Formula & Space group & Case & Functional & Energy of formation [eV per atom] & measured \\
\hline
Y$_{2}$MnBBi & Cmm2 & - & r2SCAN+rVV10 & -0.61 & - \\
silica & P3$_{1}$21 & - & r2SCAN+rVV10 & -3.06 & formation enthalpy = -910.94 kJ/mol, or -3.1471 eV/atom (alpha quartz) \\
Ca2Sn & P-62m & - & DFT (r2SCAN) & -0.74 & - \\
Al$_{3}$Si & C2/m & no spin & DFT (r2SCAN) & 0.09 & - \\
Ti$_{3}$CoOs & I4mm & - & DFT (PBEsol) & -0.46 & - \\
YSc$_{4}$N$_{5}$ & R-3m & - & DFT (r2SCAN) & -2.10 & - \\
Ba$_{2}$Y$_{2}$S$_{5}$ & C2/m & - & DFT (r2SCAN) & -2.40 & - \\
KCo$_{3}$O$_{4}$ & P3$_{1}$21 & - & r2SCAN+U & -1.28 & - \\